compound	space group	system	theory	surface energy γ [J m⁻²]
Au1 Ga1 Hf1	P6̄m2, No. 187	(101̄2) face	DFT-r2SCAN	1.66
Co3 Ge2 In2	Immm, No. 71	(011) face	DFT-r2SCAN	0.93
Zr3Cr2Ga6	Pmmn	(011) surface	DFT-r2SCAN	1.57
CaNi4In6	I-42m	(100) surface, no spin	DFT-r2SCAN	1.19